Q: What does DFT-HSE06 give for substitutional Ti on the Hf site next to substitutional Ga on the Hf site in ordered Hf0.5Zr0.5O2 [Pc, No. 7] (polar orthorhombic phase, Hf and Zr in alternate (001) planes, charge 0, spin 1/2, about C1 symmetry, nucleus: O with 2 Hf at 2.06 to 2.13 Å and 1 Zr at 2.17 Å, 4.77 Å from the atom with the most spin) (remark: a lower, rearranged state exists)?
A: The net p spin on the atom (in its PAW sphere) is 0.025 electrons.

Task: estimate the DFT-HSE06 result for Y on Al's site next to Zn on Al's site in α-Al2O3 [R-3c] (charge +2, spin 3/2, about C1 symmetry, nucleus: O with 3 Al at 1.90 to 1.96 Å, 2.81 Å from the atom with the most spin) (remark: the ground state is unsure).
Answer: net p spin on the atom (in its PAW sphere) 0.580 electrons

Q: What does DFT-HSE06 give for substitutional W on the Ga site in hexagonal gallium nitride (charge +2, spin 1/2, about Cs symmetry, nucleus: N with 1 W at 1.93 Å and 3 Ga at 2.01 to 2.03 Å, 1.93 Å from the atom with the most spin)?
A: The net p spin on the atom (in its PAW sphere) is 0.008 electrons.

Q: What does DFT-HSE06 give for a vacant N site next to substitutional Zr on the Al site in wurtzite aluminum nitride (charge +1, spin 1/2, about Cs symmetry, nucleus: N with 4 Al at 1.88 to 1.89 Å, 3.7 Å from the atom with the most spin, mean of 2 alike)?
A: The net p spin on the atom (in its PAW sphere) is 0.018 electrons.

Task: estimate the DFT-HSE06 result for substitutional Mg on the Hf site next to substitutional F on the O site in orthorhombic hafnium oxide [Pca2_1, No. 29] (charge 0, spin 1/2, on the O site with 3 Hf at a mean 2.10 Å, about C1 symmetry, nucleus: O with 2 Hf at 2.00 to 2.09 Å and 1 Mg at 2.16 Å, 2.62 Å from the atom with the most spin) (remark: this charge is never the stable one; the electron may be partly the host's own).
Answer: net p spin on the atom (in its PAW sphere) 0.042 electrons

Q: What does DFT-HSE06 give for substitutional Mo on the Zr site in monoclinic zirconia [P2_1/c, No. 14] (charge -1, spin 3/2, about C1 symmetry, nucleus: O with 2 Zr at 2.00 to 2.13 Å and 1 Mo at 2.03 Å, 2.03 Å from the atom with the most spin)?
A: The net p spin on the atom (in its PAW sphere) is 0.019 electrons.

Task: estimate the DFT-HSE06 result for substitutional N on the O site next to substitutional N on the O site in cubic yttrium oxide (charge +3, spin 1/2, about C1 symmetry, nucleus: O with 4 Y at 2.28 to 2.31 Å, 3.66 Å from the atom with the most spin).
Answer: net p spin on the atom (in its PAW sphere) 0.011 electrons

Task: estimate the DFT-HSE06 result for Li on Ga's site next to N on O's site in beta-Ga2O3 [C2/m] (charge 0, spin 1/2, on the O site with 3 Ga at a mean 1.91 Å and the Ga site with 6 O at a mean 2.00 Å, about C1 symmetry, nucleus: O with 3 Ga at 1.83 to 1.94 Å, 2.83 Å from the atom with the most spin).
Answer: net p spin on the atom (in its PAW sphere) 0.014 electrons